Calculated properties

## elementary step H₂* → 2H* on Mo(110) in the presence of 1.8 CH₂CHCHCH₂* per nm², in-plane cell area 1.12 nm²
rev-vdW-DF2 results
remark: this method missed its lab check on clean surfaces' barriers; the layer has a lower arrangement that the search missed; the clean surface's value is doubtful
energy of the transition state less that on the clean surface, both relative to the gas: 0.02 eV

## a-In–Ga–Zn–O with cation ratio In:Ga:Zn = 1:4:1, In atom (bonded to 6 O at 2.11 to 2.28 Å), defect-free quenched configuration #8
HSE06 on r²SCAN geometries results
remark: such values missed their lab check, which had only other elements; a learned potential made the glass; the sign means little, as η is near 1
quadrupole coupling C_Q of ¹¹⁵In: 161 MHz

## the gas-phase ligand exchange Pt(CH3)2F4 + Al(CH3)3 → Pt(CH3)3F3 + Al(CH3)2F
transition-state theory with Eckart tunneling on PBE0-D3(BJ)//ωB97X-D3(BJ) results
remark: not checked against measurements; the pair may be trapped as a complex
log10 of the rate constant in cm³ molecule⁻¹ s⁻¹ (100 °C, high-pressure limit): -21.6
log10 of the rate constant in cm³ molecule⁻¹ s⁻¹ (200 °C, high-pressure limit): -20.4
log10 of the rate constant in cm³ molecule⁻¹ s⁻¹ (300 °C, high-pressure limit): -19.6
log10 of the rate constant in cm³ molecule⁻¹ s⁻¹ (400 °C, high-pressure limit): -19.0

## the aqueous conversion of [Ti(C2O4)3]²⁻ (distorted octahedral, singlet, ligand bound by 6 carboxyl O) to [Ti(C2HO4)(C2O4)2(OH)]²⁻ (octahedral, singlet, ligand bound by 5 carboxyl O, protonated at carboxyl O), balanced by liquid water; ligand, in any protonation state: oxalate
PBE0-D3(BJ)/SMD//B3LYP-D4 with no outer waters results
remark: not checked against measurements
standard Gibbs energy change at 25 °C: 27.8 kJ/mol

## amorphous InGaO_x (In/Ga = 2/1), O atom (bonded to 1 In and 2 Ga; 2.88 Å from the defect) at an O vacancy (charge 0; the missing O was bonded to 2 In and 2 Ga; nearest metals In at 1.7 Å, Ga at 1.7 Å, In at 2.1 Å, Ga at 2.9 Å and Ga at 3.6 Å)
DFT (r2SCAN) results
remark: such values missed their lab check; a learned potential made the glass; includes a lasting rearrangement of the glass
quadrupole coupling C_Q of ¹⁷O: 4.97 MHz
field-gradient asymmetry η: 0.36

## TiN(111), with a full layer of O in the places of the next N, and H on one O in three, reaction O-H* + TiCl4 → O-TiCl3* + HCl (first ligand exchange), 0.93 nm² cell
r²SCAN+rVV10 results
remark: this method missed its lab check on barriers; a structure isn't fully relaxed
activation barrier (from the adsorbed state): 0.55 eV
transition-state energy (relative to the separated reactants): -0.36 eV
reverse barrier (from the adsorbed products): 0.32 eV
overall barrier (largest rise from any state to a later one, desorption included): 0.63 eV

## h-BN (P6₃/mmc, #194), magnesium substituting for boron adjacent to an interstitial hydrogen atom (Mg_B–Hᵢ), at the measured lattice, charge +1, spin 1/2, about C1 symmetry, nucleus: B with 3 N at 1.44 Å, 1.44 Å from the atom with the most spin
r²SCAN on HSE06 geometries results
quadrupole coupling eQVzz/h of ¹¹B: 3.77 MHz
net spin on the atom (in its Voronoi cell): -0.005 electrons

## Ta GB diffusion in fcc Cu (along the Σ3(111)[11̄0] STGB)
DFT (r2SCAN) results
remark: this method missed its lab check
segregation energy from its most stable site in bulk Cu (negative if bound): -0.01 eV

## hydroxylated (0001) surface of wurtzite ZnO with 5.6 bridging OH groups per nm², O atom (bonded to C, and to Zn of the surface; O-C 1.30 Å, O-surface Zn 2.07 Å) of intact adsorbed Mo(CO)6, areal coverage of 0.92 per square nanometer
r²SCAN ΔSCF on r²SCAN+rVV10 geometries results
remark: its lab check passed, but had no case like this; the slab has an unscreened polarization field; a bond of the surface opens
final-state (screening) part of the O 1s shift (relative to the substrate's own line): 0.50 eV

## bilayer of WSiGeN4 (N-Si-N-W-N-Ge-N from the bottom) on WSi2N4 in AbBcBbA CaAbAaC stacking, atomic planes listed from the bottom, A/B/C for anions, layers strained to share one in-plane unit cell
rev-vdW-DF2 with spin-orbit coupling results
remark: not checked against measurements
valence band maximum relative to the vacuum above (at 0.03 of the way from Γ to K): -5.840 eV
share of the valence band maximum on layer 1 from the bottom: 7 %
share of the valence band maximum on layer 2 from the bottom: 93 %
conduction band minimum relative to the vacuum above (at K): -4.138 eV
share of the conduction band minimum on layer 1 from the bottom: 100 %
share of the conduction band minimum on layer 2 from the bottom: 0.00 %

## fluorinated rutile SnO2(110), with 9.3 F per nm², reaction Sn(SCH3)3* + F* → Sn vacancy + SnF(SCH3)3(g) at a top Sn atom (originally bonded to 5 O and 1 F), 1.29 nm² cell
r²SCAN+rVV10 results
remark: not checked against measurements; a state may be metastable; sensitive to the slab's thickness
desorption energy of the etch product: 3.75 eV

## bare C54-TiSi2(001), O atom (bonded to Mo, and to Ti of the surface) of intact adsorbed MoOCl4, coverage 0.64 per nm²
r²SCAN ΔSCF on r²SCAN+rVV10 geometries results
remark: not checked against measurements; the thin slab distorts; the surface is metastable, as it has a lower form; partly dissociated, with a bond stretched by over 18%; at best metastable, as a reacted form is lower
core-level O 1s binding-energy shift (relative to O bonded to Mo in gaseous MoOCl4, after adding the adsorbate-free surface's work function): -6.10 eV
initial-state part of the O 1s shift (relative to O bonded to Mo in gaseous MoOCl4, after adding the adsorbate-free surface's work function): -3.56 eV
final-state (screening) part of the O 1s shift (relative to O bonded to Mo in gaseous MoOCl4, after adding the adsorbate-free surface's work function): -2.54 eV

## interstitial O atom in the vicinity of the a-HfO₂/a-Al₂O₃ interface, interface 1, 1.7 Å into a-Al₂O₃, charge +2: bonded to 2 Al + 1 Hf, charge -2: bonded to 3 Al, EF at VBM of a-HfO₂, against gas-phase O₂ molecules
DFT (r2SCAN) results
remark: one site in one model; the defect moves or rebonds away from this site; its depth differs with its charge; not checked against measurements
formation energy (charge +1): 0.37 eV

## solid Fe(C14H14O2) (C14H14O2 has SMILES c1cc2[c-](c1)COCc1ccc[c-]1COC2), molecular crystal in the P21/c structure, primitive cell of 8 formula units
rev-vdW-DF2 results
remark: this method missed its lab check on differences between like compounds; this functional's sublimation energies depend on the pseudopotentials
static sublimation energy (no vibrations): 110.7 kJ/mol
sublimation enthalpy at 298 K (estimated as the static energy minus 2RT): 105.8 kJ/mol
energy to separate the crystal into unrelaxed molecules: 112.6 kJ/mol
energy change of a free molecule on relaxing from its shape in the crystal: -1.9 kJ/mol

## borosilicate glass with an atomic ratio B:Si = 4:15 (modeled as Si₃₀B₈O₇₂), one CO2 molecule, at one cell's bottleneck, in a ring of 7 Si, 3 B and 10 O atoms, centred 2.44 Å from the nearest atom of the undisturbed glass, closest contact C to O 2.69 Å, at the transition state
r²SCAN+rVV10 results
remark: the glass is a bond-switching model
Bader charge of the molecule: -0.02 e
longest bond length in the molecule: 1.169 Å
largest displacement of an atom of the glass: 0.53 Å
strain energy of the glass: 0.19 eV

## bare m-ZrO₂(1̄11) surface, O atom (bonded to O, and to O of the surface) of intact adsorbed O3, areal coverage of 0.75 per square nanometer
PBEsol ΔSCF on r²SCAN+rVV10 geometries results
remark: its lab check passed, but had no case like this; less sure, as electrons probably drifted into a level that the hole pulls down
core-level O 1s binding energy (from the vacuum level of the adsorbate-free surface, calibrated to one measured line): 539.92 eV
core-level O 1s binding-energy shift (relative to the substrate's own line): 4.58 eV

## SiHCl₃(ads) → SiHCl₂(ads) + Cl(ads) on Si-terminated IrSi(011), axes b < a < c, at an Si precoverage of 7.6 nm⁻², in-plane cell area 1.57 nm²
harmonic transition-state theory on r²SCAN+rVV10//rev-vdW-DF2 results
remark: the same calculation in rev-vdW-DF2 missed its lab check on clean surfaces' barriers; the surface itself rearranges; a pose with a barely broken bond is lower; an adsorbed state may be short-lived; the saddle is mainly another motion than the bond's breaking
log10 of the backward rate constant in s⁻¹ (300 °C, per site at unit coverages): -1.5

## gas-phase reaction SiCl(CH₃)₂(NH₂) + NH₃ → SiCl(CH₃)(NH₂)₂ + CH₄
ωB97M-V//ωB97X-D3(BJ) results
remark: this method missed its lab check on activation energies
activation enthalpy at 298 K (from separated reactants, singlet path): 169.6 kJ/mol

## amorphous GaZnO_x (Ga/Zn = 1/2), Zn atom (bonded to 4 O; 3.48 Å from the defect) at an O vacancy holding one H (charge -1; as H on metal; the missing O was bonded to 1 Ga and 3 Zn; nearest metals Zn at 1.8 Å, Zn at 1.9 Å, Ga at 2.3 Å, Zn at 2.4 Å and Zn at 3.3 Å)
DFT (r2SCAN) results
remark: such values missed their lab check; a learned potential made the glass; metals trap two of the electrons, and in HSE06 such forms are almost never as stable as charge +1; includes a lasting rearrangement of the glass
quadrupole coupling C_Q of ⁶⁷Zn: 22.9 MHz
field-gradient asymmetry η: 0.64

## amorphous GaZnO_x (Ga/Zn = 1/1), O atom (bonded to 2 Ga and 1 Zn at 1.84 to 1.94 Å), defect-free quenched configuration #8
HSE06 on r²SCAN geometries results
remark: such values missed their lab check; a learned potential made the glass
quadrupole coupling C_Q of ¹⁷O: 5.66 MHz

## SiCH₃/NiSi(010) (Ni/Si-terminated, axis convention b < a < c)
rev-vdW-DF2 results
remark: this method missed its lab check
formation energy (against CH4(g), SiH4(g) and H2(g)): -0.74 eV

## bare GeO₂(110) in the rutile structure, ordered monolayer of the phosphonic acid C4H11O3P (R-PO(OH)2 → RPO3H* + H*, R = butyl, H* on a surface anion), 4.2 molecules/nm², 3 per cell
r²SCAN+rVV10 on rev-vdW-DF2 geometries results
remark: this kind of calculation missed its lab check; sensitive to the slab's thickness; such changes were mostly too negative; not every molecule is bonded to the surface; protons moved, so the layer isn't quite the equation's product
change in work function on coating (the step in the vacuum level, with no band bending): -2.71 eV

## TaN (P-62m), S migration by the interstitial mechanism, at rest S takes a site of N and pushes that atom out
PBEsol on rescaled r²SCAN geometries results
remark: not checked against measurements; the small cell strains the interstitial, raising its energy; the small cell strains the saddle, raising its energy; a lower path may have been missed
migration barrier for diffusion in three dimensions (without zero-point energy): 5.19 eV
migration barrier for diffusion in three dimensions (with zero-point energy from r2SCAN): 5.17 eV

## AlMe2(OiPr) adsorbed on bare Cu2O(111), coverage 0.81 per nm², reacted: split into AlC4H10O (on Cu and O) and CH3 (on O), 1 Al-C bond opened
ωB97M-V//r²SCAN+rVV10 results
remark: not checked against measurements; counts from the monomer, though the vapour can be largely dimers; other products may be lower
reactive adsorption energy from the gas (negative if exothermic): -3.73 eV